Si(100)-(2×1), with one H on each dimer atom versus methylated amorphous SiO2 (a model of SiOCH), with 2.8 Si-CH3 and 1.4 OH per nm², initial uptake of SiH2I2 after the inhibitor (dimethylamino)trimethylsilane (100 Pa; a full layer wherever it stays), precursor at 10 Pa / transition-state theory on rev-vdW-DF2//r²SCAN+rVV10 (no better than guessing on published processes) (remark: this method missed its lab check on sticking probabilities; first steps on ideal surfaces, not a film's selectivity; one patch of a glass that a learned potential made; the limits are for a further step that takes 1 s or no time; the slab may have a lower form; this approach missed its lab check on selectivity; uptake on H-terminated Si is rough; uptake on SiOCH may be too low) / lower limit of log10 of the uptake rate on H-terminated Si over that on SiOCH (250 °C) -1.4 / lower limit of log10 of the uptake rate on H-terminated Si over that on SiOCH (400 °C) -0.8 / lower limit of log10 of the uptake rate on H-terminated Si over that on SiOCH (550 °C) -0.5 / upper limit of log10 of the uptake rate on H-terminated Si over that on SiOCH (250 °C) 0.4 / upper limit of log10 of the uptake rate on H-terminated Si over that on SiOCH (400 °C) 0.6 / upper limit of log10 of the uptake rate on H-terminated Si over that on SiOCH (550 °C) 0.7